Calculated properties

RuCuAl4 (P4/mmm), substitutional Zn on the Al site, x_Zn = 12.5% by DFT-LDA -> density of electronic states g(E) within roughly 0.4 eV on either side of the Fermi level 0.349 states/eV per atom
HfTiSi4 (C2/m), substitutional Al on the Si site (next to 3 Hf, 4 Si and 1 Ti), x_Al = 6.25% by DFT (PBEsol) -> density of electronic states g(E) within roughly 0.4 eV on either side of the Fermi level 0.258 states/eV per atom
NbMoSe4 (Pmma) by DFT-LDA (remark: doubtful) -> density of electronic states g(E) within roughly 0.4 eV on either side of the Fermi level 0.499 states/eV per atom
W2B (I4/mcm), substitutional C on the B site, x_C = 25% by DFT (PBEsol) -> density of electronic states g(E) within roughly 0.4 eV on either side of the Fermi level 0.556 states/eV per atom
W2Mo2SeTe7 (Pm) by r²SCAN+SOC -> density of electronic states g(E) within roughly 0.4 eV on either side of the Fermi level 0.249 states/eV per atom
HfSiTe, Br substituting for Te in a sheet, under +0.5% of biaxial strain in its plane, 1 in 8 by DFT (PBEsol) (remark: doubtful) -> density of electronic states g(E) within roughly 0.4 eV on either side of the Fermi level 0.280 states/eV per atom
C15 NbCo2 (Fd-3m), substitutional Ti on the Nb site, site fraction 1/8 by optB86b-vdW -> density of electronic states g(E) within roughly 0.4 eV on either side of the Fermi level 1.584 states/eV per atom, spin polarization near EF -2.59 %, net spin magnetic moment per cell 1.68 Bohr magnetons, largest local magnetic moment (spin contribution) 0.116 Bohr magnetons
BaRh2 (Fd-3m), neutral interstitial C atom, 24-atom simulation cell by DFT (PBEsol) -> density of electronic states g(E) within roughly 0.4 eV on either side of the Fermi level 1.228 states/eV per atom
Ni2Cu3Al5 (Cm), Co substituting for Ni (12-fold site), 16.7% Co by DFT (r2SCAN) -> density of electronic states g(E) within roughly 0.4 eV on either side of the Fermi level 0.310 states/eV per atom
Mo (Im-3m), neutral interstitial H atom, 32-atom simulation cell by DFT (PBE) -> density of electronic states g(E) within roughly 0.4 eV on either side of the Fermi level 0.664 states/eV per atom
WSiC2 (P6_3mc), neutral W antisite on the Si site, 32-atom simulation cell by LAK -> density of electronic states g(E) within roughly 0.4 eV on either side of the Fermi level 0.359 states/eV per atom
Ge2SbAuTe5 (P3m1), substitutional Br on the Te site (next to 6 Ge), site fraction 1/20 by DFT (r2SCAN) -> density of electronic states g(E) within roughly 0.4 eV on either side of the Fermi level 0.354 states/eV per atom
MgCdZnCuO4 (Pm) by DFT (PBE) -> density of electronic states g(E) within roughly 0.4 eV on either side of the Fermi level 0.343 states/eV per atom, spin polarization near EF -62.73 %, largest local magnetic moment (spin contribution) 0.573 Bohr magnetons
AuInO2 (R-3m), substitutional N on the O site, x_N = 12.5% by DFT (PBEsol) -> density of electronic states g(E) within roughly 0.4 eV on either side of the Fermi level 0.351 states/eV per atom
TaWMoN3 (R3), neutral Ta antisite on the Mo site, 24-atom simulation cell by DFT (PBE) -> density of electronic states g(E) within roughly 0.4 eV on either side of the Fermi level 0.448 states/eV per atom
GaAl (R-3m), substitutional Sn on the Ga site, site fraction 1/16 by DFT (PBEsol) (remark: doubtful) -> density of electronic states g(E) within roughly 0.4 eV on either side of the Fermi level 0.391 states/eV per atom